Simulation summary

free-standing rutile (P42/mnm) TiO₂(110) slab with 6 cation layers, 2×1 cell, bare faces, 2 gadolinium in place of titanium and 1 oxygen vacancy per 38 Å² cell, dopants in the middle layers | PBEsol on r²SCAN+rVV10 geometries (remark: not checked against measurements) | solution energy (taking up bixbyite Gd2O3 and giving off rutile TiO2) 0.601 eV per Gd | absolute change on doping in the vacuum-level difference between the two faces 0.75 eV
α-quartz SiO₂(10-10) surface with 7.6 vicinal silanols/nm², band of the symmetric C-H stretch of CH3 bonded to Si (3 modes per cell) at the reacting site after the step O-H* + SiMe3(NMe2) → O-SiMe3* + HNMe2, simulation cell of 1.3 nm² | r²SCAN+rVV10 (remark: such values missed their lab check in r2SCAN+rVV10; the product may have lower forms) | intensity-weighted harmonic frequency ΣI_iω_i/ΣI_i 3022 cm^-1 | Morse-corrected vibrational frequency 2897 cm^-1 | ν̃_harm with H replaced by ²H 2172 cm^-1
gaseous Sb(NH2)2, name: diamidoantimony | G0W0@ωB97X-D3(BJ)//ωB97X-D3(BJ) (remark: not checked against measurements) | negative of the energy of occupied level 7 relative to vacuum, counted from the highest, degenerate levels grouped 11.7 eV | negative of the energy of occupied level 8 relative to vacuum, counted from the highest, degenerate levels grouped 13.0 eV | negative of the energy of occupied level 9 relative to vacuum, counted from the highest, degenerate levels grouped 16.2 eV | negative of the energy of occupied level 10 relative to vacuum, counted from the highest, degenerate levels grouped 16.5 eV | negative of the energy of occupied level 11 relative to vacuum, counted from the highest, degenerate levels grouped 17.2 eV | negative of the energy of occupied level 12 relative to vacuum, counted from the highest, degenerate levels grouped 17.8 eV
reaction of the OH⁻ anion with Zr(OH)₃–OZr(OH)₃ (model compound for ZrO₂) that cleaves the Zr–O linkage in water, microsolvated with 1 extra H2O, 1 mol·L⁻¹ etchant, hydrolysis mechanism | ωB97M-V/SMD//B3LYP-D4 (remark: this method missed its lab check; the metal has fewer neighbors than in many solids, so may react far more easily than its film; the metal may hold too few waters; with so few waters the barrier may be far off; ωB97M-V's barriers on metals are below measured ones; forms with a further bridge, which can be much lower, were left out) | effective activation Gibbs energy at 25 °C (maximum rise above the lowest preceding minimum, reactants included) 56.5 kJ/mol | decadic logarithm of the Eyring–Polanyi rate per bond in s⁻¹ at 25 °C with etchant at 1 mol dm⁻³ 2.9
the reaction CH3OH* → CH3* + OH* on Mo(110) precovered with 7.1 CO per nm², 1.12 nm² cell | harmonic transition-state theory on optB88-vdW//rev-vdW-DF2 (remark: the same calculation in rev-vdW-DF2 missed its lab check on clean surfaces' barriers; a lower path, on which other bonds change too, may exist) | log10 k_fwd (s⁻¹) at 200 °C 1.9 | log10 k_fwd (s⁻¹) at 300 °C 4.0 | log10 k_fwd (s⁻¹) at 400 °C 5.5 | lg(k_rev/s⁻¹) at 300 °C, site-normalised, unit coverages -9.0
reaction Sc(Me-amd)Cp2* → Sc(Me-amd)(Cp)* + (Cp)* on Al/Sc-terminated Al3Sc(111) precovered with 10.3 Sc per nm², 2.03 nm² cell, Me-amd: N,N'-dimethylacetamidinate | optB88-vdW//rev-vdW-DF2 (remark: the same calculation in rev-vdW-DF2 missed its lab check on clean surfaces' barriers; the path may rise further; only an estimate, as no saddle converged) | transition-state energy referenced to the vapour-phase reactant -4.18 eV
AlN (aluminum nitride), pair made of substitutional germanium on the aluminum site and substitutional oxygen on the nitrogen site, charge +1, spin 1/2, about Cs symmetry, nucleus: Ge with 3 N at 1.89 to 1.90 Å, part of the defect and with the most spin | PBEsol on HSE06 geometries (remark: this charge is never the stable one; the isotropic part lacks core polarization) | ⁷³Ge Fermi contact hyperfine interaction -523 MHz | anisotropic ⁷³Ge hyperfine coupling constant b (A∥ = a + 2b) -18.6 MHz
gaseous P(CF3)3, name: tris(trifluoromethyl)phosphine | binary-encounter-Bethe (BEB) theory on G0W0 levels//ωB97X-D3(BJ) (remark: not checked against measurements) | ⟨σ_ion v⟩ for Maxwellian electrons at kT_e = 2 eV 6.4e-17 m³/s | ⟨σ_ion v⟩ for Maxwellian electrons at kT_e = 3 eV 8.5e-16 m³/s | ⟨σ_ion v⟩ for Maxwellian electrons at kT_e = 5 eV 8.9e-15 m³/s | ⟨σ_ion v⟩ for Maxwellian electrons at kT_e = 10 eV 7e-14 m³/s
hexagonal La2O3 (P-3m1), Si on La's site next to Y on La's site, charge 0, spin 1/2, about Cs symmetry, nucleus: La with 7 O at 2.37 to 2.75 Å, 7.0 Å from the atom with the most spin | HSE06 (remark: this charge is never the stable one; the isotropic part lacks core polarization) | A_iso(¹³⁹La) 12.2 MHz | b(¹³⁹La) (A∥ = a_iso + 2b) -0.26 MHz
hexagonal Ru (ruthenium) (P6₃/mmc, hexagonal), Cu_Ru-O_i pair, supercell, N_sites = 96 | RPBE on rescaled r²SCAN geometries (remark: not checked against measurements; the interaction reaches far, so further shells and periodic images may matter) | binding energy (most stable structure identified, positive for attraction and negative for repulsion) 0.445 eV
a-InGaZnO (In:Ga:Zn = 10:1:1), O atom (bonded to 4 In; 3.69 Å from the defect) at an O vacancy (charge +2; the missing O was bonded to 4 In; nearest metals In at 2.1 Å, In at 2.2 Å, In at 2.5 Å, In at 2.6 Å and Zn at 3.4 Å) | r2SCAN (remark: such values missed their lab check; a learned potential made the glass) | ¹⁷O quadrupolar coupling constant C_Q 1.97 MHz | η (EFG) 0.79
a-InGaZnO (In:Ga:Zn = 1:4:1), Ga atom (bonded to 4 O; 3.29 Å from the defect) at an O vacancy (charge 0; the missing O was bonded to 3 Ga; nearest metals Ga at 1.5 Å, Ga at 1.7 Å, Ga at 2.5 Å, Ga at 3.3 Å and Ga at 3.5 Å) | LAK on r²SCAN geometries (remark: such values missed their lab check; a learned potential made the glass) | ⁷¹Ga C_Q 24.0 MHz